DFT results

Crystal; Space group; Theory; H NQCC (absolute value) [MHz]; Frequency of the uppermost H NQR line [MHz]; EFG tensor eigenvalue Vzz for Te [×10²¹ V/m²]; Tellurium electric field gradient (EFG) asymmetry parameter; EFG tensor eigenvalue Vzz for Cl [×10²¹ V/m²]; Chlorine electric field gradient (EFG) asymmetry parameter
Rb3H6TeO6Cl3; R-3c; r²SCAN; 0.240; 0.186; -3.37; 0.00; -2.48; 0.31